DFT results

| formula | system | method | Δd_12/d_12 [%] |
|---|---|---|---|
| bare, step-free CsCl-type IrAl(111) surface with Ir as the terminating layer | primitive 2D unit cell of the surface | DFT (r2SCAN) | -33.7 |
| flat, uncovered fcc-Ir(511) surface without adsorbates | primitive 2D unit cell of the surface | DFT (r2SCAN) | -8.7 |
| Al-terminated D513 Ni2Al3(10-10) with a flat, clean surface | primitive 2D unit cell of the surface | DFT (r2SCAN) | -7.0 |
| bcc W(110) with a flat, clean surface | 114 Å² surface cell | DFT (r2SCAN) | -3.6 |
| D022 Al3Nb(112) with a flat, clean surface | primitive 2D unit cell of the surface | DFT (r2SCAN) | 0.7 |
| smooth, adsorbate-free (110)-oriented BCC Mo surface | in-plane cell area 112 Å² | DFT (r2SCAN) | -4.8 |
| Al/Ti-terminated D022 Al3Ti(001) with a flat, clean surface | primitive 2D unit cell of the surface | DFT (r2SCAN) | -0.8 |
| Al-terminated fluorite AuAl2(111) with a flat, clean surface | terminated with the top layer 0.87 Å above the next ((Au)) layer, (1×1) surface cell | DFT (r2SCAN) | -22.6 |
| Pnma Rh2Si(010) with a flat, clean surface | primitive surface cell | DFT (r2SCAN) | -1.8 |
| Cu-terminated θ-CuAl2(100) with a flat, clean surface | primitive 2D unit cell of the surface | DFT (r2SCAN) | -27.1 |
| flat, uncovered fcc-Cu(331) surface without adsorbates | primitive 2D unit cell of the surface | DFT (r2SCAN) | -14.2 |
| ThSi2-type LaSi2(100) with a flat, clean surface | primitive surface cell | DFT (r2SCAN) | -4.1 |